DFT results

r²SCAN+U gives TlAg2NiF8 in No. 10 an electron mass (along [101]) of 5.2 m_e and an electron mass (along b) of 7.0 m_e. r²SCAN+rVV10 gives CsBiSe2 in R3m an electron mass (in the ab plane) of 0.15 m_e and an electron mass (along c) of 0.89 m_e. r²SCAN+rVV10 gives RbDyZnTe3 in Cmcm an electron mass (along a) of 0.22 m_e, an electron mass (along c) of 1.1 m_e and an electron mass (along b) of 2.5 m_e. r²SCAN+U predicts that Bi2FeGaO6 in No. 14 has an electron mass (at 17° from the normal to the ab plane) of 8.8 m_e, an electron mass (along b) of 13 m_e and an electron mass (at 17° from a) of 16 m_e. r²SCAN+rVV10 gives Cs2CeP2S7 in C2 an electron mass (along b) of 11 m_e. r²SCAN+rVV10 predicts that C8H14ClGaN6S2 in P-1 has an electron mass (at 6° from a) of 1.8 m_e, an electron mass (at 14° from the normal to the ab plane) of 7.8 m_e and an electron mass (at 28° from [1−10]) of 25 m_e. r²SCAN+U predicts that Zn2WO4 in C2/c has an electron mass (at 4° from c) of 0.51 m_e, an electron mass (along b) of 1.6 m_e and an electron mass (at 4° from the normal to the bc plane) of 1.9 m_e. r²SCAN+U predicts that Ba3CoSb2O9 in P-3m1 has an electron mass (in the ab plane) of 0.24 m_e and an electron mass (along c) of 0.28 m_e.